Simulation summary

wurtzite GaN (space group P63mc), B on Ga's site next to Cd on Ga's site, charge 0, spin 1/2, about C1 symmetry, nucleus: Ga with 4 N at 1.91 to 2.04 Å, 2.04 Å from the atom with the most spin / PBEsol on HSE06 geometries (remark: the isotropic part lacks core polarization) / isotropic ⁶⁹Ga hyperfine coupling a -49.6 MHz / axial ⁶⁹Ga hyperfine coupling b (A∥ = a + 2b) -1.54 MHz